Calculated properties

At the r2SCAN level, the Ti-Ta-Cd compound Ti2TaCd (space group No. 225) shows an average volume per atom of 18 A^3/atom.

At the r2SCAN level, Ge2Sn4SiC (space group No. 38) (uniaxial strain ε = -0.8% along [100]) shows an average volume per atom of 25 A^3/atom.